First-principles data

According to ωB97M-V/SMD//B3LYP-D4, the first intermediate in the aqueous cleavage of the Si-N bond of SiF3-NHSiH3 (a cluster model of silicon nitride) by F⁻ (1 further explicit water, etchant at 1 mol/L, associative path; at this point: adduct) has a Si(central)–N(leaving) Wiberg index of 0.78, an intrinsic atomic orbital partial charge on the central silicon atom of 2.00 e and a charge of the departing N atom in the intrinsic atomic orbital basis of -1.20 e.
At the ωB97M-V/SMD//B3LYP-D4 level, the third transition state in the aqueous cleavage of the Si-N bond of Si(NH2)(OH)2-NHSiH3 (a cluster model of silicon nitride) by water (3 further explicit waters, in pure water, associative path; at this point: H transfer) shows a Si(central)–N(leaving) Wiberg index of 0.40, an intrinsic atomic orbital partial charge on the central silicon atom of 1.82 e and a charge of the departing N atom in the intrinsic atomic orbital basis of -0.93 e.
At the ωB97M-V/SMD//B3LYP-D4 level, the second intermediate in the aqueous cleavage of the Si-N bond of Si(NH2)2(OH)-N(SiH3)2 (a cluster model of silicon nitride) by water (helped by H3PO4) (3 further explicit waters, etchant at 1 mol/L, associative path; at this point: adduct) shows a Si(central)–N(leaving) Wiberg index of 0.70, an intrinsic atomic orbital partial charge on the central silicon atom of 1.79 e and a charge of the departing N atom in the intrinsic atomic orbital basis of -1.34 e.
According to ωB97M-V/SMD//B3LYP-D4, the solute Si(SiH3)(NH2)2-NHSiH3 in liquid H2O (before any attack on the bond shown by the dash) has a Si(central)–N(leaving) Wiberg index of 0.77, an intrinsic atomic orbital partial charge on the central silicon atom of 1.38 e, a charge of the departing N atom in the intrinsic atomic orbital basis of -1.19 e, an ε_HOMO of -9.149 eV and an E(LUMO) (may correspond to a diffuse state) of 0.913 eV.
At the ωB97M-V/SMD//B3LYP-D4 level, TS1 for Si–N bond cleavage in Si(NHSiH3)F2–NHSiH3 (silicon nitride cluster model) by HF2⁻ in water (3 further explicit waters, etchant at 1 mol/L, associative path; at this point: Si-F forms) shows a Si(central)–N(leaving) Wiberg index of 0.82, an intrinsic atomic orbital partial charge on the central silicon atom of 1.95 e, a charge of the departing N atom in the intrinsic atomic orbital basis of -1.21 e and a bond order (Wiberg) of the nascent Si–F bond of 0.06.
At the ωB97M-V/SMD//B3LYP-D4 level, the sixth transition state in the aqueous cleavage of the Si-N bond of SiH(NH2)2-NHSiH3 (a cluster model of hydrogen-rich nitride or polysilazane) by acid hydrolysis with H3O⁺ (3 further explicit waters, etchant at 1 mol/L, associative path; at this point: Si-N breaks) shows a Si(central)–N(leaving) Wiberg index of 0.13, an intrinsic atomic orbital partial charge on the central silicon atom of 1.56 e and a charge of the departing N atom in the intrinsic atomic orbital basis of -1.00 e.
At the ωB97M-V/SMD//B3LYP-D4 level, the first transition state in the aqueous cleavage of the Si-N bond of Si(OH)2-NH in the ring Si(OH)2NH(SiH2NH)3 (a cluster model of silicon nitride) by HF (3 further explicit waters, etchant at 1 mol/L, associative path; at this point: Si-F forms) shows a Si(central)–N(leaving) Wiberg index of 0.76, an intrinsic atomic orbital partial charge on the central silicon atom of 1.84 e, a charge of the departing N atom in the intrinsic atomic orbital basis of -1.20 e and a bond order (Wiberg) of the nascent Si–F bond of 0.17.
At the ωB97M-V/SMD//B3LYP-D4 level, the intermediate in the aqueous cleavage of the Si-N bond of Si(NHSiH3)2F-NHSiH3 (a cluster model of silicon nitride) by H2SO4 (3 further explicit waters, etchant at 1 mol/L, its parts already together, associative path; at this point: adduct) shows a Si(central)–N(leaving) Wiberg index of 0.51, an intrinsic atomic orbital partial charge on the central silicon atom of 1.79 e, a charge of the departing N atom in the intrinsic atomic orbital basis of -0.94 e and a WBI of the newly formed Si–O bond of 0.44.
According to ωB97M-V/SMD//B3LYP-D4, the intermediate for Si-N bond breaking in wet etching of SiCN by aqueous HF2⁻ (cluster model Si(CH2SiH3)(OH)2-NHSiH3) (3 further explicit waters, etchant at 1 mol/L, associative path; at this point: adduct) has a Si(central)–N(leaving) Wiberg index of 0.40, an intrinsic atomic orbital partial charge on the central silicon atom of 1.80 e, a charge of the departing N atom in the intrinsic atomic orbital basis of -0.95 e and a WBI of the newly formed Si–F bond of 0.50.
At the ωB97M-V/SMD//B3LYP-D4 level, the second intermediate in the aqueous cleavage of the Si-N bond of Si(NH2)3-NHSi(NH2)3 (a cluster model of silicon nitride) by acid hydrolysis with H3O⁺ (3 further explicit waters, etchant at 1 mol/L, associative path; at this point: adduct) shows a Si(central)–N(leaving) Wiberg index of 0.70, an intrinsic atomic orbital partial charge on the central silicon atom of 1.73 e, a charge of the departing N atom in the intrinsic atomic orbital basis of -1.18 e and a WBI of the newly formed Si–O bond of 0.60.
According to ωB97M-V/SMD//B3LYP-D4, the second transition state for Si–N bond breaking in SiBN etching by liquid water (cluster model Si(OH)3-NHBH2) (3 further explicit waters, in pure water, associative path; at this point: Si-N breaks and H transfer) has a Si(central)–N(leaving) Wiberg index of 0.47, an intrinsic atomic orbital partial charge on the central silicon atom of 1.85 e and a charge of the departing N atom in the intrinsic atomic orbital basis of -0.92 e.
According to ωB97M-V/SMD//B3LYP-D4, the fifth transition state in the aqueous cleavage of the Si-N bond of Si(NH2)2F-NHSiH3 (a cluster model of silicon nitride) by acid hydrolysis with H3O⁺ (2 further explicit waters, etchant at 1 mol/L, associative path; at this point: Si-N breaks) has a Si(central)–N(leaving) Wiberg index of 0.08, an intrinsic atomic orbital partial charge on the central silicon atom of 1.90 e and a charge of the departing N atom in the intrinsic atomic orbital basis of -1.01 e.